First-principles data

| Crystal | Space group | Theory | Remark | ω_max(Γ) [cm^-1] |
|---|---|---|---|---|
| Rb2NaKH4 | Cmmm | HSE06 | without LO-TO splitting | 841 |